Calculated properties

At the PBEsol level, Cd2MgHg3Zn2S8 (C2) shows a volume of 23.2 Å³ per atom. At the PBEsol level, a neutral vacant W site (next to 6 C) in WTaCN (P-6m2) (calculated in a cell of 32 atoms) shows a density of states N(E) averaged over approximately E_F ± 0.4 eV of 0.252 states/eV per atom.